Calculations on Ba2Sr3CdO6 (space group Pmm2) with PBE+D3 (remark: doubtful: the cell and its end members may not have kept one structure) yield an energy of mixing from Sr5CdO6 and Ba5CdO6 in the Pmmm structure of 19.96 meV/atom.

Calculations on Ba4SrCdO6 (space group Pmmm, no. 47) with SevenNet-l3i5 (machine-learned potential) (remark: doubtful: the cell and its end members may not have kept one structure) yield an energy of mixing from Sr5CdO6 and Ba5CdO6 in the Pmmm structure of 8.502 meV/atom.